DFT results

formula  symmetry  case  theory  remark  surface energy [J/m²]
YPtAg2  I4/mmm  (100) surface, 8.0 Å film  r²SCAN+SOC  -  1.5
TiIn3  I4/mmm  (100) face, film 6.2 angstroms in thickness  HISS  doubtful: it includes the strain energy of another functional's geometry  1.1
Ba2NiN2  I4/mmm  (001) surface, 12.6 Å film  SevenNet-0 (machine-learned potential)  -  0.4
chromia  Immm  (010) face, film 5.8 angstroms in thickness  r²SCAN  not the ground state  1.4
CaMg2S3  Immm  (010) face, film 5.4 angstroms in thickness  HSE06  -  0.4
WPt3Cu2  P4/mmm  (101) face, film 8.0 angstroms in thickness  LDA  doubtful: it includes the strain energy of another functional's geometry  2.9
YZrN2  P4/mmm  (110) face, film 4.7 angstroms in thickness  PBEsol  -  1.4
PbSnS2  Pmmn  (010) surface, 5.8 Å film  r²SCAN-L  doubtful: it includes the strain energy of another functional's geometry  0.0
Ta2Co  I4/mcm  (100) face, film 6.1 angstroms in thickness  r²SCAN  -  3.2
RbHgBr3  C2/m  (001) face, film 10.2 angstroms in thickness  rSCAN  doubtful: it includes the strain energy of another functional's geometry  0.1
SrMnPdAs2  I-4m2  (100) surface, 4.2 Å film  HSE06  doubtful: it includes the strain energy of another functional's geometry  0.8
Mn3Ga4  R-3m  (10-11) surface, 3.5 Å film  r²SCAN+rVV10  doubtful: it includes the strain energy of another functional's geometry  1.4
PdCu3Ga3  P6_3/m  (0001) face, film 8.3 angstroms in thickness  PET-OMAD-S (machine-learned potential)  -  1.0
YIrPtSi2  P4/nmm  (100) surface, 8.2 Å film  HSE12  doubtful: it includes the strain energy of another functional's geometry  2.0
delafossite ScCuO2  R-3m  (11-20) surface, 8.0 Å film  PBEsol  -  1.1
Hg3S2Se  Cc  (010) face, film 6.3 angstroms in thickness  rMS-RPBEl  doubtful: it includes the strain energy of another functional's geometry  0.1
InAl2NAs2  Cm  (010) surface, 7.5 Å film  HSE06  doubtful: it includes the strain energy of another functional's geometry  0.5
V4Cr2Mn3  P-3m1  (10-11) face, film 12.6 angstroms in thickness  HSE06  doubtful: it includes the strain energy of another functional's geometry  3.5
KLiCu2Br4  I222  (001) face, film 8.3 angstroms in thickness  PBEsol+D3(BJ)  doubtful: it includes the strain energy of another functional's geometry  0.2
YCo2Si2  I4/mmm  (100) face, film 9.6 angstroms in thickness  HSE06  doubtful: it includes the strain energy of another functional's geometry  2.5
Nb2Au  P4/nmm  (100) surface, 8.4 Å film  LDA  doubtful: it includes the strain energy of another functional's geometry  2.6
Fe3Ni  R-3m  (0001) face, film 4.8 angstroms in thickness  HSE06  doubtful: it includes the strain energy of another functional's geometry  2.3
TiMo3  Cmmm  (010) face, film 9.0 angstroms in thickness  HSE06  doubtful: it includes the strain energy of another functional's geometry  2.9
BaSrPt  F-43m  (110) face, film 21.0 angstroms in thickness  sX-LDA  doubtful: it includes the strain energy of another functional's geometry  0.5